Calculated properties

We ran r²SCAN on a complex of carbon incorporated on the oxygen sublattice and tin incorporated on the silicon sublattice in quartz (SiO2) [No. 154] (charge -1, C1 symmetry, atom: the defect's C, with 1 Si and 1 Sn as neighbours) and found that its Si-C-Sn angle is 110 degrees.